Simulation summary

Y-doped monoclinic Hf0.5Zr0.5O2 (P21/c) with Y on 6.25% of cation sites and charge-compensating vacancies on 1.56% of O sites, clamped to the polar phase's (001) plane at 0% biaxial strain, in its own lowest orientation, one quasi-random Hf15Zr15Y2O63 cell by GGA-PBEsol (remark: not checked against measurements) -> average low-frequency dielectric constant at constant strain 19.0, clamped static out-of-plane κ for the long axis along the film normal and the 2-fold axis in the film plane 16.2, direction-averaged optical permittivity 5.05, minimum principal value of the static relative permittivity tensor at fixed strain 16.0, middle principal static relative permittivity at fixed strain 20.1, ε_max^S (static, largest principal value) 20.8
amorphous In-Ga-Zn-O (In:Ga:Zn = 4:2:3), O atom (bonded to 1 In, 2 Ga and 1 Zn; 2.98 Å from the defect) at interstitial H (charge -1; as H on metal; nearest metals Zn at 1.6 Å, Zn at 2.0 Å, Ga at 2.5 Å, In at 3.2 Å and In at 3.2 Å) by LAK on r²SCAN geometries (remark: such values missed their lab check; a learned potential made the glass; usually not the lowest form at this charge) -> C_Q(¹⁷O) 2.92 MHz
native oxide of tungsten, modeled as amorphous WO3 with 4.1 OH per nm², reaction O-H* + MoO2Br2 → O-MoO2Br* + HBr, 1.46 nm² cell by ωB97M-V//r²SCAN+rVV10 (remark: not checked against measurements; one patch of a glass that a learned potential made) -> reaction energy before product desorption, relative to the separated reactants -0.34 eV, energy of the separated products relative to the separated reactants -0.10 eV, by-product desorption energy 0.23 eV
free-standing (100) slab of antipolar orthorhombic (Pbca) ZrO2 with 6 cation layers, indexed on a 10.1 × 5.3 × 5.1 Å cell, with 1 × (O replaced by NH) on each face per 27 Å² cell by r²SCAN+rVV10 (remark: not checked against measurements) -> layer-averaged bond length for cation layer 1 (layer 1 outermost, both faces averaged) 2.110 Å, layer-averaged bond length for cation layer 2 (layer 1 outermost, both faces averaged) 2.124 Å, layer-averaged bond length for cation layer 3 (layer 1 outermost, both faces averaged) 2.149 Å
pristine RuAl(110), surface Ru atom (bonded to 6 Al and 4 Ru, and to Cl of the adsorbate; 0.1 Å above the adsorbate-free surface's top heavy atom) beside intact adsorbed PCl3, coverage 1.00 per nm² by r²SCAN ΔSCF on r²SCAN+rVV10 geometries (remark: its lab check passed, but had no case like this; at best metastable, as a reacted form is lower) -> binding energy offset of the ruthenium 3d5/2 photoemission peak from the substrate's own peak 0.10 eV, Ru 3d5/2 core-level shift excluding final-state screening, relative to the same line of the substrate 0.21 eV, final-state contribution to the Ru 3d5/2 core-level shift relative to the substrate peak -0.11 eV
gas-phase reaction NbO(OH)3 → NbO(OH)2 + OH by a collision-limit estimate on r²SCAN-D4//PBE0-D3(BJ) (remark: not checked against measurements) -> upper bound on log10(k∞/s⁻¹) at 200 °C -36.0, upper bound on log10(k∞/s⁻¹) at 300 °C -26.5, upper bound on log10(k∞/s⁻¹) at 400 °C -19.9
reaction cyclo[CH(SiH2)CHCHCHCH]* → (Cp)* + SiH2* on Co/Si-terminated CoSi(100) by rev-vdW-DF2 -> Si-C bond length in the transition state (breaking bond) 2.56 Å, transition-state imaginary-mode wavenumber with immobile slab atoms, sign dropped 173 cm^-1, transition-state net Bader charge of the adsorbate -0.37 e, change in forward activation energy on including zero-point energy -0.06 eV
CdSe (P63mc), slip by 1/3[-1-123] on (11-22), between atomic planes 1.39 Å apart by PBEsol on r²SCAN geometries (remark: not checked against measurements) -> unstable stacking energy, atoms relaxed laterally as well as along the fault normal 780 mJ/m²
SiH3(NMe2) adsorbed on bare monoclinic HfO2(001), coverage 0.95 per nm², intact by HSE06-D3//r²SCAN+rVV10 (remark: not checked against measurements; the surface is metastable, as it has a lower form; at best metastable, as a reacted form is lower in r2SCAN+rVV10; a bond of the surface opens) -> adsorption energy E_ads (negative = exothermic) -2.31 eV
L12 Cu3Au (Pm-3m), averaged over orientations, single crystal with fully diffuse surfaces by PBEsol + a Boltzmann size-effect model (remark: not checked against measurements; its bulk resistivity comes from a calculation that missed its lab check) -> resistivity of a 5 nm wide square wire at 295 K 21.9 uOhm cm, resistivity of a 10 nm wide square wire at 295 K 12.6 uOhm cm, resistivity of a 20 nm wide square wire at 295 K 7.85 uOhm cm, resistivity of a 50 nm wide square wire at 295 K 4.94 uOhm cm
hydrogen interstitial in low-density a-InGaZnO4 with a density of 5.53 g cm⁻³, charge -1, with H bonded to In at 1.81 Å, In at 2.06 Å, and 2.66 Å from the nearest O by r²SCAN (remark: a learned potential made the glass; this method's wavenumbers just missed their lab check) -> highest harmonic vibrational frequency of H 1507 cm^-1, QTAIM charge of H -0.44 e
gaseous CoCp(CNMe)⁺, quartet, cation of: (cyclopentadienyl)(methyl isocyanide)cobalt by ωB97X-D3(BJ) -> zero-point energy 3.617 eV
a 5-atom Sn cluster on Ru(0001), unreacted with the surface by r²SCAN+rVV10 (remark: this method missed its lab check; the program warned about an electronic state) -> energy of the heaped or upright form less the flat-lying form 1.43 eV
column-ordered Sc-substituted GaN (50% of cations, whole columns along c) in the layered hexagonal structure with the buckling fixed at zero, stress-free, Ga24Sc24N48 cell by GGA-PBEsol -> a lattice parameter 3.518 Å, cell parameter c 4.494 Å
AlCl2 adsorbed on Rh(111) by rev-vdW-DF2 (remark: some starts fell apart, so it may be short-lived) -> d_min(Al–Rh), adsorbate Al to surface Rh 2.46 Å, d_min(Cl–Rh), adsorbate Cl to surface Rh 2.46 Å, length of the longest Al-Cl bond within the adsorbed species 2.26 Å
one Ag atom on free-standing pristine graphene, at 6% biaxial tension by HSE06+rVV10 on r²SCAN+rVV10 geometries (remark: not checked against measurements) -> E_b for penetration through the sheet, from the landing site 8.49 eV